Computed values

1. rock salt SnSe(1 1 0) slab, 6.3 Å slab: SCAN (remark: doubtful) workfunction 4.29 eV; vs measured: SnSe (Pnma): work function = 3.9 eV
2. TaScB2(1 0 0) slab (Pmn2_1), 9.4 Å slab: revPBE workfunction 3.17 eV
3. CuAl(11-20) slab (R-3m), 6.9 Å slab: GGA-PBEsol workfunction 4.43 eV
4. InAgHf4(1 0 0) slab (C2/m), 17.5 Å slab: GGA-PBE workfunction 3.89 eV
5. PtHfSi(0 1 0) slab (Pnma), 7.7 Å slab: revPBE workfunction 4.42 eV
6. VSe2, Nb substituting for V in a sheet, under +1.5% of biaxial strain in its plane, 14.3% Nb: GGA-PBEsol (remark: not the ground state) workfunction 5.03 eV
7. Al4Ba(1 0 0) slab (I4/mmm), 11.3 Å slab: r2SCAN meta-GGA workfunction 3.50 eV
8. Te, (0001) thin film, ca. 8 Å thick: r2SCAN+D3(BJ) workfunction 5.00 eV
9. CuNi(1 1 0) slab (Pm-3m), 11.8 Å slab: GGA-PBEsol workfunction 5.04 eV
10. WP2(0 1 0) slab (Cmc2_1), 16.7 Å slab: GGA-PBE workfunction 4.95 eV
11. NbTa2CN2(0 1 0) slab (Amm2), 9.1 Å slab: BLYP workfunction 3.83 eV
12. bcc In(1 1 1) slab, 4.3 Å slab: GGA-PBEsol workfunction 3.99 eV; vs measured: In (I4/mmm): work function = 4.02 eV